First-principles data

Compound  Space group  Method  Remark  Result
BInLi2S4  Aem2  DFT (r2SCAN)  doubtful  hole eff. mass (directional harmonic avg.) 1.007 m_e
Sc5AgAu4  P4/mmm  hybrid DFT (HSE06)  doubtful  density of states N(E) averaged over approximately EF ± 0.2 eV 0.463 states/eV per atom